Calculated properties

HSE06+D3(BJ) predicts that a two-dimensional (2D) nanosheet of hexagonal W$_{2}$N$_{3}$ (2 layers) has a density of states within about 0.2 eV of the Fermi level of 0.282 states/eV per atom. HSE03 predicts that the (100) tetragonal BaCaPt surface in P4/nmm (9.4 Å film) has a density of states within about 0.2 eV of the Fermi level of 0.453 states/eV per atom.